## OH-terminated amorphous SiO2 (4.1 OH nm⁻²), reaction Mo(CO)6 → Mo(CO)5* + CO at a full inhibitor layer of 1,2,4-triazole (bound by triazole + OH* → C2H2N3* + H2O; 3.4 per nm²), 1.45 nm² cell, gas at 10 Pa
transition-state theory on ωB97M-V//r2SCAN+rVV10 results
remark: not checked against measurements; one patch of a glass that a learned potential made; the slab has a lower form; with estimated vibrations
log10 of the site-normalised net rate (s⁻¹) at 150 °C, parallel reactions not considered: -13.1
log10 of the site-normalised net rate (s⁻¹) at 250 °C, parallel reactions not considered: -10.7
log10 of the site-normalised net rate (s⁻¹) at 350 °C, parallel reactions not considered: -9.0

## OH-terminated amorphous Al2O3 (7.2 OH nm⁻²), reaction [C2H5S]* + MoCl5 → Cl* + [C2H5S]MoCl4 at a full inhibitor layer of ethanethiol (bound by EtSH + OH* → C2H5S* + H2O; 4.5 per nm²), less one molecule per cell,, 1.11 nm² cell, gas at 10 Pa
transition-state theory on r2SCAN+rVV10 results
remark: not checked against measurements; from a constrained structure, not a true saddle; one patch of a glass that a learned potential made; the slab has a lower form; with estimated vibrations
log10 of the site-normalised net rate (s⁻¹) at 250 °C, parallel reactions not considered: 3.8
log10 of the site-normalised net rate (s⁻¹) at 400 °C, parallel reactions not considered: 2.9
log10 of the site-normalised net rate (s⁻¹) at 550 °C, parallel reactions not considered: 2.1

## clean molybdenum (110) surface, reaction MoCl5 → MoCl4* + Cl* at a full inhibitor layer of imidazole (bound by imidazole → C3H3N2* + ½ H2; 5.9 per nm²), 1.54 nm² cell, gas at 10 Pa
transition-state theory on optB88-vdW//r2SCAN+rVV10 results
remark: not checked against measurements; each molecule is taken to wait as the bound ion; the adsorbed precursor is ionized, so this holds only at about one per cell; the product can fall back, so it assumes a further step that takes 1 s; with estimated vibrations
log10 of the site-normalised net rate (s⁻¹) at 250 °C, parallel reactions not considered: -8.0
log10 of the site-normalised net rate (s⁻¹) at 400 °C, parallel reactions not considered: -6.4
log10 of the site-normalised net rate (s⁻¹) at 550 °C, parallel reactions not considered: -5.5

## pristine TiN(100), reaction CHO2* → H* + CO2 at a full inhibitor layer of HCOOH (bound by HCOOH → CHO2* + ½ H2; 5.6 per nm²), 1.78 nm² cell
transition-state theory on optB88-vdW//r2SCAN+rVV10 results
remark: r2SCAN+rVV10 missed its lab check on layers' densities and losses; a higher saddle may lie on the way
log10 of the site-normalised net rate (s⁻¹) at 150 °C, parallel reactions not considered: -13.9
log10 of the site-normalised net rate (s⁻¹) at 250 °C, parallel reactions not considered: -8.0
log10 of the site-normalised net rate (s⁻¹) at 350 °C, parallel reactions not considered: -4.0
log10 of the site-normalised net rate (s⁻¹) at 450 °C, parallel reactions not considered: -1.1

## a-Si3N4 with 4.3 NH2/nm² and 4.3 NH/nm², reaction N-H* + MoCl5 → N-MoCl4* + HCl at a full inhibitor layer of dichlorodimethylsilane (bound by SiMe2Cl2 + H* → SiC2H6Cl* + HCl; 2.6 per nm²), less one molecule per cell,, 1.16 nm² cell, gas at 10 Pa
transition-state theory on r2SCAN+rVV10 results
remark: not checked against measurements; its edge-sharing tetrahedra may be unusually reactive; one patch of a glass that a learned potential made; the slab has a lower form; with estimated vibrations
log10 of the site-normalised net rate (s⁻¹) at 250 °C, parallel reactions not considered: -1.2
log10 of the site-normalised net rate (s⁻¹) at 400 °C, parallel reactions not considered: -1.4
log10 of the site-normalised net rate (s⁻¹) at 550 °C, parallel reactions not considered: -1.5

## clean ruthenium (0001) surface, reaction HfCp2Cl2 → Hf(C5H5)2Cl* + Cl* (HfCp2Cl2 = dichlorobis(cyclopentadienyl)hafnium) at a full inhibitor layer of aniline (bound by aniline → C6H6N* + ½ H2; 1.9 per nm²), less one molecule per cell,, 1.57 nm² cell, gas at 10 Pa
transition-state theory on optB88-vdW//r2SCAN+rVV10 results
remark: not checked against measurements; an unconfirmed saddle; with estimated vibrations
log10 of the site-normalised net rate (s⁻¹) at 150 °C, parallel reactions not considered: 2.3
log10 of the site-normalised net rate (s⁻¹) at 250 °C, parallel reactions not considered: 0.8
log10 of the site-normalised net rate (s⁻¹) at 350 °C, parallel reactions not considered: -1.6

## clean tungsten (110) surface, reaction Mo(CO)6 → Mo(CO)5* + CO* at a full inhibitor layer of butylphosphonic acid (bound by BuPO3H2 → PC4H10O3* + ½ H2; 5.4 per nm²), less one molecule per cell,, 1.48 nm² cell, gas at 10 Pa
transition-state theory on optB88-vdW//r2SCAN+rVV10 results
remark: not checked against measurements; a higher saddle may lie on the way; from a constrained structure, not a true saddle; other bonds change too; the inhibitors move aside, over an unknown barrier; the reference layer relaxed to a lower form; with estimated vibrations
log10 of the site-normalised net rate (s⁻¹) at 150 °C, parallel reactions not considered: -29.8
log10 of the site-normalised net rate (s⁻¹) at 250 °C, parallel reactions not considered: -24.6
log10 of the site-normalised net rate (s⁻¹) at 350 °C, parallel reactions not considered: -21.0

## clean cobalt (0001) surface, reaction Ru(tmm)(CO)3 → Ru(tmm)(CO)2* + CO* (Ru(tmm)(CO)3 = tricarbonyl(trimethylenemethane)ruthenium), 0.84 nm² cell, gas at 10 Pa
transition-state theory on optB88-vdW//r2SCAN+rVV10 results
remark: r2SCAN+rVV10 missed its lab check on sticking probabilities; the adsorbed molecule has a nearly broken bond; the product can fall back, so it assumes a further step that takes 1 s
log10 of the site-normalised net rate (s⁻¹) at 150 °C, parallel reactions not considered: 2.7
log10 of the site-normalised net rate (s⁻¹) at 250 °C, parallel reactions not considered: 2.0
log10 of the site-normalised net rate (s⁻¹) at 350 °C, parallel reactions not considered: 1.6
log10 of the site-normalised net rate (s⁻¹) at 450 °C, parallel reactions not considered: 1.3